Simulation summary

Q: What does LDA give for 2H delafossite CrCuO2?
A: The total magnetic moment per atom is 0.75 Bohr magnetons per atom.

Task: estimate the PBEsol result for monoclinic Mo2VS4 (space group C2/m, #12).
Answer: total magnetic moment per atom 0.23 Bohr magnetons per atom

Task: estimate the LDA result for tetragonal ZnMn (space group P4/mmm, #123) (spins parallel).
Answer: total magnetic moment per atom 1.36 Bohr magnetons per atom

Q: What does AM05 give for tetragonal HfCrCN (space group I-4m2, #119)?
A: The total magnetic moment per atom is 0.59 Bohr magnetons per atom.

Task: estimate the r²SCAN+rVV10 result for AlMn2B2 MAB phase (space group Cmmm, #65) (-1.2% biaxial strain in the (001) plane).
Answer: total magnetic moment per atom 0.19 Bohr magnetons per atom

Q: What does PBEsol give for cubic TaNiSr2O6 (space group Fm-3m, #225)?
A: The total magnetic moment per atom is 0.10 Bohr magnetons per atom.

Q: What does HSE06 give for monoclinic VZnO3 (space group C2/c, #15) (spins ferromagnetic)?
A: The total magnetic moment per atom is 0.20 Bohr magnetons per atom.

Q: What does OFR2 give for tetragonal Pd6MnZr (space group P4/mmm, #123)?
A: The total magnetic moment per atom is 0.54 Bohr magnetons per atom.

Task: estimate the HSE06 result for cubic RhVTe (space group F-43m, #216).
Answer: total magnetic moment per atom 0.67 Bohr magnetons per atom

Task: estimate the rVV10 result for Pt2VS6 (space group C2/m) (on the lattice of Pt2TaS6).
Answer: total magnetic moment per atom 0.11 Bohr magnetons per atom

Task: estimate the r2SCAN result for YUO4 (space group P4/mmm) (+1.6% biaxial strain in the (001) plane).
Answer: total magnetic moment per atom 0.17 Bohr magnetons per atom

Q: What does vdW-DF-cx give for LuCoGaO4 (space group Cm)?
A: The total magnetic moment per atom is 0.00 Bohr magnetons per atom.

Task: estimate the PBEsol result for trigonal ZnCoBa2O2S2 (space group P3m1, #156) (+1.2% biaxial strain in the (0001) plane).
Answer: total magnetic moment per atom 0.38 Bohr magnetons per atom

Q: What does LDA give for Fe3Si4 (space group C2/m) (spins ferromagnetic)?
A: The total magnetic moment per atom is 0.42 Bohr magnetons per atom.

Task: estimate the v2-sregTM result for CuAgBiF8 (space group Cm) (-2.25% uniaxial strain along [100]).
Answer: total magnetic moment per atom 0.09 Bohr magnetons per atom

Task: estimate the r2SCAN result for tetragonal SnFeTh2N2As2 (space group P-4m2, #115).
Answer: total magnetic moment per atom 0.27 Bohr magnetons per atom

Task: estimate the OFR2 result for cubic VS2 (space group Pa-3, #205).
Answer: total magnetic moment per atom 1.00 Bohr magnetons per atom

Task: estimate the PBEsol+SOC result for RbFeCl3 (space group Pm-3m).
Answer: total magnetic moment per atom 0.00 Bohr magnetons per atom

Q: What does PBEsol give for tetragonal CrNbF6 (space group P4/mmm, #123)?
A: The total magnetic moment per atom is 0.50 Bohr magnetons per atom.

Task: estimate the r2SCAN result for orthorhombic VSi2C3 (space group Cmc21, #36) (on the lattice of MoSi2C3).
Answer: total magnetic moment per atom 0.17 Bohr magnetons per atom

Task: estimate the MS-PBEl result for monoclinic SnNiNa2O4 (space group P2/m, #10) (spins parallel).
Answer: total magnetic moment per atom 0.25 Bohr magnetons per atom

Task: estimate the optPBE-vdW result for Ag2FeCuP2O8 (space group P-4) (+3% uniaxial strain along [001]).
Answer: total magnetic moment per atom 0.31 Bohr magnetons per atom

Q: What does HSE06 give for orthorhombic MnScGe (space group Pnma, #62) (remark: not the ground state)?
A: The total magnetic moment per atom is 1.31 Bohr magnetons per atom.

Task: estimate the HSE06 result for monoclinic Mn2CaRb2Te4 (space group C2/m, #12).
Answer: total magnetic moment per atom 0.00 Bohr magnetons per atom

Task: estimate the HSE06 result for tetragonal Al3CoIr2 (space group P4/mmm, #123).
Answer: total magnetic moment per atom 0.11 Bohr magnetons per atom

Q: What does SCAN+rVV10 give for trigonal InNiTlF6 (space group P312, #149) (on the lattice of TlNiGaF6)?
A: The total magnetic moment per atom is 0.22 Bohr magnetons per atom.

Task: estimate the SCAN+rVV10 result for tetragonal Sn2Mn2Sm (space group I4/mmm, #139).
Answer: total magnetic moment per atom 1.17 Bohr magnetons per atom

Q: What does GAM give for orthorhombic Pt4CoPd (space group Pmmm, #47)?
A: The total magnetic moment per atom is 0.71 Bohr magnetons per atom.

Q: What does r2SCAN give for tetragonal MnS (space group P42/mnm, #136) (at 5 GPa)?
A: The total magnetic moment per atom is 0.00 Bohr magnetons per atom.

Task: estimate the PBEsol result for cubic GaFe3 (space group Pm-3n, #223).
Answer: total magnetic moment per atom 1.59 Bohr magnetons per atom

Q: What does PBEsol give for Mn4FeNi3 (space group Pmmm)?
A: The total magnetic moment per atom is 2.05 Bohr magnetons per atom.

Task: estimate the PBEsol result for FePt2Ge (space group Fm-3m).
Answer: total magnetic moment per atom 0.79 Bohr magnetons per atom